| formula | case | functional | remark | result |
|---|---|---|---|---|
| gas-phase conversion of ZrClI₃ to ZrI₄ via protonolysis by HI with release of HCl | - | r2SCAN-D4//ωB97X-D3(BJ) | the same calculation in ωB97M-V missed its lab check on transition metals' reaction enthalpies | ΔH_rxn at 298 K 14.3 kJ mol⁻¹ |
| exchange reaction Ta(CH₃O)₅(g) + AlCl₃(g) → Ta(CH₃O)₄Cl(g) + Al(CH₃O)Cl₂(g) | - | PBE0-D3(BJ)//ωB97X-D3(BJ) | not checked against measurements | ΔH_rxn at 298 K -16.9 kJ mol⁻¹ |
| the gas-phase insertion SiH2I2 + SiHCl → SiH2ISiHClI | - | ωB97M-V//ωB97X-D3(BJ) | - | ΔH_rxn at 298 K -184.3 kJ mol⁻¹; reaction Gibbs free energy (T = 100 °C, p = 1 bar) -124.0 kJ mol⁻¹; reaction Gibbs free energy (T = 200 °C, p = 1 bar) -107.1 kJ mol⁻¹; reaction Gibbs free energy (T = 300 °C, p = 1 bar) -90.3 kJ mol⁻¹; reaction Gibbs free energy (T = 400 °C, p = 1 bar) -73.6 kJ mol⁻¹ |
| the gas-phase abstraction Ir(Me-amd)(CO)2 + O → Ir(CH3NC(CH3)NCH2)(CO)2 + OH | Me-amd: N,N'-dimethylacetamidinate | PW6B95-D3(BJ)//ωB97X-D3(BJ) | the same calculation in ωB97M-V missed its lab check on transition metals' reaction enthalpies | ΔH_rxn at 298 K -66.0 kJ mol⁻¹ |